DFT (r2SCAN) predicts that monoclinic V2NaKO6 (C2/c, #15) has a K 3p orbital occupancy per atom of 6.0, an occupied K 3p band centre relative to the VBM of -10.63 eV, a V 3d orbital occupancy per atom of 3.0, an occupied V 3d band centre relative to the VBM of -2.73 eV, an O 2p orbital occupancy per atom of 4.8 and an occupied O 2p band centre relative to the VBM of -1.71 eV. hybrid DFT (HSE06) predicts that monoclinic WScCa2O6 (C2/m, #12) has a theoretical energy band gap of 1.3 eV. DFT (r2SCAN) predicts that Rb2ZnF5 (P4/mmm) has a first-order pressure coefficient of the electronic gap of 29.5 meV/GPa, a theoretical band-gap deformation potential dE_g/d ln V of -0.70 eV, a theoretical V(∂Eg^dir/∂V) of -0.70 eV, a slope of ln(magnetic moment) vs. ln(volume) of 0.11 and an incompressibility K of 23.8 GPa. DFT (r2SCAN) predicts that rhombohedral PuLa3K4O8 (R-3m, #166) has a CBM effective mass of 8.00 mₑ. DFT (r2SCAN) predicts that hexagonal CuNa5As2 (P63/mmc, #194) has an electron effective mass in the ab plane of 0.24 mₑ and an electron effective mass along the c axis of 0.17 mₑ. DFT (r2SCAN) gives monoclinic AgPdY2 (P21/m, #11) an average atomic basin volume of yttrium from Bader analysis of 17.1 Å³, an average atomic basin volume of palladium from Bader analysis of 30.4 Å³ and an average atomic basin volume of silver from Bader analysis of 29.3 Å³. DFT (r2SCAN) predicts that monoclinic Mo5W5Nb2 (C2/m, #12) (remark: metallic, and in good metals electrons carry most of the heat) has a Pugh's ductility index (B/G) of 2.15, a longitudinal wave speed cL of 5.73 km/s, a vt of 3.07 km/s, an average elastic wave velocity vm of 3.43 km/s, a Debye temperature θD of 405 K and a minimum lattice contribution to the thermal conductivity of 1.0 W/mK. r2SCAN+rVV10 gives triclinic C19H30I2N5Rh (P1, #1) an average Bader charge of N of -1.34 e, an average Bader charge of H of 0.04 e, an average Bader charge of Rh of 0.73 e, an average Bader charge of C of 0.30 e and an average Bader charge of I of -0.54 e.